{"formula": "reaction Rh(C2H4)2(acac)(g) + 3 (CH3)2NNH2(g) → Rh(s) + 3 CH3NCH2(g) + 2 C2H4(g) + 3 HCN(g) + 2 CO(g) + 13/2 H2(g)", "case": "acac: acetylacetonate", "xc": "RPBE//rev-vdW-DF2", "remark": "this method missed its lab check, putting depositions too far uphill", "ΔE_el for the reaction [eV]": 6.84, "thermodynamic driving force as ΔG of reaction at 200 °C, each gas at 1 bar [eV]": -3.87, "thermodynamic driving force as ΔG of reaction at 300 °C, each gas at 1 bar [eV]": -5.69, "thermodynamic driving force as ΔG of reaction at 400 °C, each gas at 1 bar [eV]": -7.51}